Calculated properties

Q: What does HSE06 hybrid DFT give for N substituting for O (N_O) in bixbyite In₂O₃ (space group Ia3̄) (charge +3, spin 1, about C1 symmetry, nucleus: O with 4 In at 2.15 to 2.25 Å, 2.86 Å from the atom with the most spin)?
A: The isotropic hyperfine parameter a for ¹⁷O is -3.50 MHz, the ¹⁷O dipolar hyperfine coupling T (A∥ = a_iso + 2T) is -2.20 MHz, the ¹⁷O quadrupolar coupling constant CQ is -1.22 MHz, the η_EFG is 0.09, the Voronoi atomic spin population ρ is 0.031 electrons and the l = 0 projected spin population in the atom's PAW sphere is 0.001 electrons.

Q: What does rev-vdW-DF2 give for an ordered monolayer of the phosphonic acid C11H23O3P (R-PO(OH)2 → RPO3H* + H*, R = undec-10-enyl, H* on a surface anion) on pristine (1̄11) facet of monoclinic-phase HfO₂ (grafting density 2.29 molecules/nm², 1 per simulation cell) (remark: protons moved, so the layer isn't quite the equation's product)?
A: The tail gauche bond count is 0 per cell, the ⟨N_bonds⟩ (molecule–surface) is 3 per molecule and the average adsorbate–substrate bond length d(O–Hf) is 2.16 Å.

Task: estimate the one-shot HSE06 on r2SCAN+rVV10 orbitals and geometries result for an M-phase (P21/c) ZrO₂ (011) film with 8 layers of metal ions and vacuum on both sides (pristine surface, (2×1) cell) (remark: this method missed its lab check; the k-mesh can miss a band edge).
Answer: IP (bulk VBM, average of both sides) 7.02 eV

Task: estimate the r2SCAN+rVV10 result for the reaction Cl* + H* → HCl(g) (recombinative desorption; both atoms leave one Ge atom) with both atoms from the first of two neighbouring top atoms that aren't dimerised (GeH-Cl and GeH-H) on otherwise H-terminated Ge(001)-2×1 with −3.0% in-plane strain (2.41 nm² supercell) (remark: not checked against measurements).
Answer: E_rxn to fully separated products 1.42 eV, E_rxn, adsorbed final state, no desorption 1.18 eV and energy of desorption of the gaseous product 0.24 eV

Q: What does r2SCAN+rVV10//rev-vdW-DF2 give for the reaction Mo((CH3)3CN)* → Mo(CH3C(CH2)(CH3)N)* + H* on Si-terminated Mo5Si3(110) (remark: the same calculation in rev-vdW-DF2 missed its lab check)?
A: The activation barrier relative to the adsorbed reactant is 2.19 eV.

Q: What does HSE06 on r2SCAN geometries give for an O atom (bonded to 1 In and 2 Ga; 2.99 Å from the defect) at interstitial H (charge +1; as a hydroxyl; nearest metals Ga at 2.4 Å, Zn at 2.6 Å, Ga at 3.2 Å, In at 3.2 Å and Ga at 3.4 Å) in low-density non-crystalline InGaZnO₄ (mass density 4.75 g/cm³) (remark: such values missed their lab check; a learned potential made the glass; includes a lasting rearrangement of the glass)?
A: The C_Q (e²qQ/h) of ¹⁷O is 3.83 MHz.

Task: estimate the r2SCAN+rVV10 result for ZrO₂, tetragonal, S.G. P42/nmc, 6.25% of cation sites occupied by Si (film constrained in plane to the (001) net of the polar phase, biaxially strained by 0%, own lowest-energy orientation, alloy modeled by one Zr₃₀Si₂O₆₄ SQS) (remark: the tetragonal cell is distorted, and is tetragonal only on average).
Answer: average volume per cation 33.80 Å³ and average in-plane stress (positive = tensile, negative = compressive) 1.0 GPa

Task: estimate the transition-state theory on HSE06-D3(BJ)//r2SCAN+rVV10 result for the reaction NH2* + aniline → NHPh* + NH3 (surface group's replacement) on amorphous Si2N2O with 1.7 NH2, 3.4 OH and 3.4 NH per nm² (1.18 nm² cell) (remark: not checked against measurements; a higher saddle may lie on the way; its edge-sharing tetrahedra may be unusually reactive; one patch of a glass that a learned potential made).
Answer: log_10 k(100 °C) for barrier crossing by the adsorbed reactant (k in s⁻¹) -9.5, log_10 k(200 °C) for barrier crossing by the adsorbed reactant (k in s⁻¹) -5.0, log_10 k(300 °C) for barrier crossing by the adsorbed reactant (k in s⁻¹) -2.1 and log_10 k(400 °C) for barrier crossing by the adsorbed reactant (k in s⁻¹) -0.1

Task: estimate the r2SCAN+rVV10 result for a surface Si atom (bonded to 3 Si, and to O of the adsorbate; level with the adsorbate-free surface's top heavy atom) beside reacted acetic acid (turned into C2H5O2 (with H from the slab, on Si)) on Si(110), with one H on each top Si atom (coverage 0.80 per nm²) (remark: other products may be lower).
Answer: minimum Si–Si bond length 2.34 Å, longest Si–Si bond length 2.35 Å and bond length between surface Si and adsorbate O 1.67 Å

Q: What does LDA on r2SCAN+rVV10 geometries give for the 180° domain wall on (10-10) in wurtzite BN (the zigzag inversion boundary IDB*, at -4% biaxial strain across the polar axis) (remark: not checked against measurements)?
A: The DW energy is 1039.1 mJ/m².

Q: What does r2SCAN+rVV10 give for lanthanum-doped tetragonal Hf₀.₇₅Zr₀.₂₅O₂ (space group P42/nmc) with La on 12.5% of its cation sites and compensating vacancies on 3.12% of its O sites (stress-free, Hf₂₁Zr₇La₄O₆₂ SQS supercell, one configuration) (remark: the tetragonal cell is distorted, and is tetragonal only on average; nearer to cubic than to tetragonal)?
A: The mean Bader charge on La atoms is 2.15 e, the mean Bader charge on Hf atoms is 2.73 e, the mean Bader charge on Zr atoms is 2.69 e and the mean Bader charge on O atoms is -1.37 e.

Q: What does ωB97M-V//r2SCAN+rVV10 give for the reaction O-H* + O-ZrCl3* → (O)2ZrCl2* + HCl (later ligand exchange; following O-H* + ZrCl4 → O-ZrCl3* + HCl; the grafted Zr is bonded to one O and two OH of the surface) on α-phase Al₂O₃(0001) surface after hydroxylation, with an areal density of bridging OH of 15.3 nm⁻² (1.37 nm² supercell) (remark: not checked against measurements; other bonds change too)?
A: The E_rxn to fully separated products is 2.04 eV, the E_rxn, adsorbed final state, no desorption is 1.38 eV and the energy of desorption of the gaseous product is 0.66 eV.

Q: What does HSE06 hybrid DFT give for an ordinary near-interface As–As bond in Al₂O₃/In₀.₅Ga₀.₅As(001) (As-terminated substrate) (1.2 Å into the In0.5Ga0.5As from interface 1, the upper As-terminated (001) face of In0.5Ga0.5As against Al2O3, at a site bonded to 1 As + 1 Ga + 1 In) (remark: one site in one model)?
A: The spin-only total magnetic moment of the supercell, charge state 0 is 0.00 Bohr magnetons and the shortest As-As distance across the vacancy in charge state 0 is 2.52 Å.

Task: estimate the scalar-relativistic ωB97M-V result for an isolated neutral Ne–Hf atom pair (lowest electronic state found, relative to the separated-atom limit) (remark: not checked against measurements; lacks spin-orbit coupling, which matters here).
Answer: interatomic potential energy U(r) at r = 0.8 Å 191.8 eV, interatomic potential energy U(r) at r = 0.9 Å 118.7 eV, interatomic potential energy U(r) at r = 1 Å 76.07 eV, interatomic potential energy U(r) at r = 1.1 Å 49.42 eV, interatomic potential energy U(r) at r = 1.2 Å 32.11 eV and interatomic potential energy U(r) at r = 1.3 Å 20.79 eV

Q: What does PBEsol ΔSCF on r2SCAN+rVV10 geometries give for a C atom (in C5O5W; bonded to O and W; one of 2 alike) of the adsorbed product of the step W(CO)6 → W(CO)5* + CO* on pristine Mo(110) (0.89 nm⁻² coverage) (remark: its lab check passed, but had no case like this; the product may have lower forms)?
A: The C 1s binding energy (referenced to the Fermi level, calibrated to one measured line) is 285.79 eV.

Q: What does ωB97M-V//PBE0-D3(BJ) give for the gas-phase reaction InHF2 → InF2 + H (remark: not checked against measurements)?
A: The enthalpy of bond dissociation at 298 K is 291.6 kJ mol⁻¹, the Gibbs free energy of reaction at 298 K and 1 bar is 258 kJ mol⁻¹, the Gibbs free energy of reaction at 500 K and 1 bar is 235 kJ mol⁻¹ and the Gibbs free energy of reaction at 700 K and 1 bar is 211 kJ mol⁻¹.

Task: estimate the DFT (PBEsol) result for mercury solute at the Σ7 CSL symmetric tilt boundary (321)[1̄11] in fcc aluminum (solute coverage of one atom per 1.19 nm²) (remark: the same calculation in r2SCAN missed its lab check).
Answer: segregation energy at the preferred site with respect to the substitutional position in bulk Al (negative = exothermic) -0.39 eV

Task: estimate the DFT (PBEsol) result for antipolar orthorhombic (Pbca) ZrO2 with La on 12.5% of the cation sites and compensating vacancies on 3.12% of the O sites, with the dopants filling adjacent cation planes in turn, normal to the polar phase's b axis (stress-free, Zr28La4O62 cell) (remark: not checked against measurements).
Answer: energy relative to the polar orthorhombic Pca2_1 phase -5.8 meV per formula unit

Q: What does HSE06 hybrid DFT give for an O self-interstitial paired with Zr substituting for Si (Oᵢ–Zr_Si) in alpha-quartz SiO₂ (space group P3₂21) (charge +2, spin 1, about C1 symmetry, nucleus: O with 1 Si at 1.62 Å and 1 Zr at 1.94 Å, 2.62 Å from the atom with the most spin)?
A: The ¹⁷O principal hyperfine coupling constant (smallest in magnitude) is -0.98 MHz, the principal component of A(¹⁷O) with the second-largest magnitude is -1.27 MHz, the ¹⁷O HFC principal value Aii (greatest in magnitude) is -7.97 MHz and the core-polarisation term of the isotropic ¹⁷O HFCC is 1.67 MHz.

Task: estimate the r2SCAN meta-GGA result for an O vacancy with added 2 H near the interface of amorphous Al2O3 on bixbyite In2O3(001) (2.4 Å into the bixbyite In2O3 from interface 1) (remark: one site in one model; not checked against measurements).
Answer: binding energy (positive if bound) relative to 2 separate atoms of interstitial H 7.3 Å into the bixbyite In2O3 (Fermi level at the CBM of bixbyite In2O3) 0.08 eV

Q: What does optB88-vdW//r2SCAN+rVV10 give for the reaction Zr(NMe2)4 → C8H23N4Zr* + H* (by C-H scission; Zr(NMe2)4 = tetrakis(dimethylamido)zirconium) on bare Cu(111) surface (surface cell area 0.88 nm²) (remark: r2SCAN+rVV10 missed its lab check on barriers; crowded by its periodic images)?
A: The ΔE‡ (from the adsorbed state) is 0.82 eV and the transition-state level, with the zero of energy at the separated reactants is -0.86 eV.

Task: estimate the harmonic transition-state theory on rev-vdW-DF2 result for the reaction SiFI3* → SiFI2* + I* on Ni-terminated δ-Ni2Si(100) (axes b < a < c) (remark: this method missed its lab check on barriers).
Answer: log10 kf(200 °C) in s⁻¹ 12.0, log10 kf(300 °C) in s⁻¹ 12.3, log10 kf(400 °C) in s⁻¹ 12.4, log10 of the site-normalized backward rate constant in s⁻¹ at unit coverages, 300 °C -6.4 and log10 of the reaction probability per incident gas molecule at 300 °C 0.0

Task: estimate the HSE06 hybrid DFT result for (Sr, Sn)-codoped w-AlN with Sr on 12.5% and Sn on 12.5% of cation sites (stress-free, Al₃₆Sr₆Sn₆N₄₈ SQS supercell, one configuration) (remark: not checked against measurements).
Answer: a lattice parameter 3.259 Å and c-axis lattice constant 5.206 Å

Q: What does rev-vdW-DF2 on r2SCAN+rVV10 geometries give for the reaction Si-O + NH3 → Si-NH2 + H-O of one molecule with one Si-O bond in carbon-doped oxide (SiCOH) with one CH3 per Si (amorphous Si₂₂C₂₂O₃₃H₆₆ model) (representative scissile bond of 1.63 Å, attacked Si center bearing 3 O and 1 C, departing O 2-fold coordinated by Si with a bond angle of 148°) (remark: barely checked against measurements; the glass is a bond-switching model; probably about 0.2 eV too low, to judge by coupled cluster on molecules)?
A: The TS energy (relative to the isolated molecule and bare glass) is 1.50 eV and the energy barrier relative to the most stable pre-reaction complex at the bond is 1.47 eV.